At the DFT-r2SCAN level, ZnTiV2N2 [P63/mmc] shows an E_form of -1.16 eV atom⁻¹.
According to r2SCAN+rVV10, Ga2SbP [Pna21] has an E_form of -0.32 eV atom⁻¹.